First-principles data

Calculations on thermal ALD of Rh on Rh(111) from [RhCl(CO)2]2, then NH3 (doses: 10 Pa for 2 s then 100 Pa for 10 s, with 5 s purges) with a mean-field microkinetic model on r2SCAN+rVV10//rev-vdW-DF2 (worse than guessing on published processes) (remark: this model missed its lab check; depends on steps whose barriers are unknown; the model has no sink for the precursor's carbon, so any that stays limits growth; the slab's lower magnetic state isn't used; unlimited, CVD-like growth from an endless supply of gas) yield a net Rh growth per cycle (400 °C) of 19 atoms/nm². With a mean-field microkinetic model on rev-vdW-DF2 (worse than guessing on published processes), we obtain for thermally driven atomic layer deposition of RhSi on RhSi(011) (MnP prototype, b < a < c, Si termination) with the RhF6 half-cycle followed by the Si3H8 half-cycle (doses: 10 Pa for 2 s then 100 Pa for 10 s, with 5 s purges) (remark: this model missed its lab check; some by-products' volatility is assumed; saturation is unsure, as dense layers rebuild the surface; self-limited growth; the amount may depend on the film's assumed reach; the outcome rests on a by-product's vapour pressure, which is very unsure) a net Rh growth per cycle (100 °C) of 7.1 atoms/nm² and a net Si growth per cycle (100 °C) of 9.5 atoms/nm².